First-principles data

[GGA-PBEsol] RuFe3Si4 (R3), +0.5% isotropic strain within the (0001) plane: lowest optical phonon at the zone centre (negative if imaginary) = 187.2 cm⁻¹